the reaction H2O* + I* → HI* + OH* on Al-terminated Al3Ta(110); harmonic transition-state theory on r²SCAN+rVV10//rev-vdW-DF2 (remark: the same calculation in rev-vdW-DF2 missed its lab check on barriers; a lower minimum lies just before the saddle); log10(k_f/s⁻¹) at 200 °C, per site at unit coverages: 5.9; log10(k_f/s⁻¹) at 300 °C, per site at unit coverages: 6.8; log10(k_f/s⁻¹) at 400 °C, per site at unit coverages: 7.5
single gas-phase pair of neutral Zr atoms, unrestricted formalism, lowest electronic state obtained; scalar-relativistic r²SCAN (remark: the basis may hold a barely bound electron too tightly); mean-square total spin ⟨S²⟩ at a distance of 0.35 Å: 1.00
α-quartz SiO₂, Cu–Sn defect pair (Cuᵢ–Sn(Si)), charge +1, atom: O with 1 Si at 1.65 Å, 1 Cu at 1.89 Å and 1 Sn at 1.99 Å, 1.9 Å from the defect; r²SCAN ΔSCF (remark: such values missed their lab check); O 1s core-level shift relative to the perfect crystal: 1.13 eV; initial-state component of the oxygen 1s XPS chemical shift, referenced to the defect-free host: 1.89 eV; final-state contribution to the O 1s core-level shift relative to the perfect crystal: -0.76 eV
H/β-Si₃N₄(101̄0) (4.5 NH₂ nm⁻², 4.5 NH nm⁻²), 0.76/nm² coverage; r²SCAN+rVV10 (remark: a self-trapped state could be lower); closest bonding distance of adsorbate H to surface N: 1.04 Å
Si(100)-(2×1), with one F on each dimer atom, etch step (*Ge)(*Si)SiF2 + HF(g) → (*Ge)SiF3 + *SiH (HF breaking the Si-Si back bond; once the site has reacted with 1 F2; Ge in place of one of the site's Si neighbours), 1.18 nm² cell; transition-state theory on HSE06-D3(BJ)//r²SCAN+rVV10 (remark: r2SCAN+rVV10 missed its lab check on barriers); decadic logarithm of the barrier-crossing frequency per vacant site in s⁻¹ from the gas at 1 Torr and 25 °C: -17.5; decadic logarithm of the barrier-crossing frequency per vacant site in s⁻¹ from the gas at 1 Torr and 250 °C: -8.8; decadic logarithm of the barrier-crossing frequency per vacant site in s⁻¹ from the gas at 1 Torr and 600 °C: -4.0; log10(k/s⁻¹) for barrier crossing from the adsorbed state at 25 °C: -11.3; log10(k/s⁻¹) for barrier crossing from the adsorbed state at 250 °C: -1.2
gas-phase reaction Zr(tBu)(OMe)3 → ZrH(OMe)3 + Me2C=CH2; transition-state theory on ωB97M-V//PBE0-D3(BJ) (remark: not checked against measurements); log10[k∞(200 °C)/s⁻¹]: -2.3; log10[k∞(300 °C)/s⁻¹]: 0.4; log10[k∞(400 °C)/s⁻¹]: 2.3
ZrCl4 adsorbed on TiN(111), with a full layer of O in the places of the next N, and H on one O in three, coverage 1.08 per nm², intact; vdW-DF2 (remark: not checked against measurements; an idealized termination); adsorption energy E_ads (negative = exothermic): -0.93 eV
amorphous In-Ga-Zn-O (In:Ga:Zn = 4:2:3), metal with a share of the trapped electrons at an O vacancy (charge 0); r²SCAN ΔSCF (remark: not checked against measurements; a learned potential made the glass; some sites may ionize in a larger cell; some sites include a lasting rearrangement of the glass); avg. ΔBE(In 3d) (21 In sites, vs. mean In BE of the defect-free film): -0.32 eV; lower end of the range of In 3d binding-energy shifts ΔE_b at 21 In sites (zero at the In mean of the film without defects): -0.87 eV; In 3d core-level binding energy shift relative to the In average in the defect-free film (maximum over 21 sites where the atom is In): 0.09 eV; 1-standard-deviation spread of the In 3d XPS chemical shift over the 21 sites at which that atom is indium: 0.25 eV; In 3d ⟨ΔE_b⟩ over the 3 sites with bonds to 3 O (zero at the mean In binding energy of the film without defects): -0.16 eV; In 3d ⟨ΔE_b⟩ over the 11 sites with bonds to 4 O (zero at the mean In binding energy of the film without defects): -0.33 eV
the reaction SiHN(C(CH3)(NCH3))(CH3)* → SiN(C(CH3)(NCH3))(CH3)* + H* on Ru/Si-terminated CsCl-type RuSi(110); optB88-vdW//rev-vdW-DF2 (remark: not checked against measurements); reaction energy at infinite separation of the adsorbed species: 0.40 eV
gas-phase reaction RhCp(C2H4)(CO) → RhCp(C2H4) + CO; r²SCAN-D4//PBE0-D3(BJ) (remark: not checked against measurements); bond dissociation enthalpy at 298 K: 239.1 kJ/mol
alpha-Al2O3 [R-3c], Ge on Al's site next to a vacancy of O, charge 0, spin 1/2, about C1 symmetry, nucleus: Al with 5 O at 1.85 to 1.97 Å, 2.91 Å from the atom with the most spin; PBEsol on HSE06 geometries (remark: the isotropic part lacks core polarization); isotropic component of the aluminum-27 hyperfine interaction: 310 MHz; ²⁷Al anisotropic hyperfine constant b (A∥ = a + 2b): 15.2 MHz
gaseous SiCl3(OMe), name: trichloro(methoxy)silane; ωB97X-D3(BJ); maximum bond angle θ(Cl-Si-O): 111 deg
AlN(0001) with its top Al layer fully capped by NH₂ and NH₃ in a 3:1 ratio, surface N atom (bonded to 3 H and Al; donating 3 H bonds to N; level with the surface's top heavy atom; one of 3 alike); HSE06 ΔSCF on r²SCAN+rVV10 geometries (remark: its lab check passed, but had no case like this; the slab has an unscreened polarization field); N 1s binding energy (referenced to the vacuum level, calibrated to one measured line): 403.43 eV
amorphous In-Ga-Zn-O (In:Ga:Zn = 10:1:1), In atom (bonded to 5 O; 2.59 Å from the defect) at an O vacancy (charge +2; the missing O was bonded to 4 In; nearest metals In at 2.1 Å, In at 2.4 Å, In at 2.6 Å, In at 2.6 Å and Zn at 3.4 Å); LAK on r²SCAN geometries (remark: such values missed their lab check, which had only other elements; a learned potential made the glass); ¹¹⁵In nuclear quadrupole coupling constant (C_Q): -374 MHz
the reaction AlH(iPr-amd)* → AlH* + iPr-amd* on Co(0001), iPr-amd: N,N'-diisopropylacetamidinate; harmonic transition-state theory on r²SCAN+rVV10//rev-vdW-DF2 (remark: the same calculation in rev-vdW-DF2 missed its lab check on barriers; its magnetic state may differ from rev-vdW-DF2's); base-10 logarithm of the forward reaction rate constant in s⁻¹ at 200 °C: 9.5; base-10 logarithm of the forward reaction rate constant in s⁻¹ at 300 °C: 10.1; base-10 logarithm of the forward reaction rate constant in s⁻¹ at 400 °C: 10.5; log10 of the reverse rate constant in s⁻¹ at 300 °C, per site at unit coverages: 6.4
rhombohedral YOF [R3̄m], Mg substituting for Y; r²SCAN; Bader charge on Mg for defect charge state q = +2: 1.79 e; Bader charge on Mg for defect charge state q = +1: 1.78 e; Bader charge on Mg for defect charge state q = -1: 1.77 e